First-principles data

third transition state in the aqueous cleavage of the P-O bond of PO(OH)2-OPO(OH)2 (a cluster model of phosphosilicate glass) by HF2⁻, 3 further explicit waters, etchant at 1 mol/L, associative path; at this point: P-O breaks and 3 H transfers; B3LYP-D4/C-PCM; d(P–O) for the bond to the leaving group: 1.835 Å; magnitude of the imaginary vibrational frequency: 314 cm-1